r2SCAN gives H2InCrO4 in Pm a net spin moment of 0.38 Bohr magnetons per atom.
PBE+D3(BJ) gives MoReS3Te in No. 156 a net spin moment of 0.04 Bohr magnetons per atom.
PBE+U predicts that CdMnO2 in No. 12 (-0.8% uniaxial strain along [100]) has a net spin moment of 0.00 Bohr magnetons per atom.
r2SCAN gives Mg3Mn9O16 in No. 5 a net spin moment of 0.18 Bohr magnetons per atom.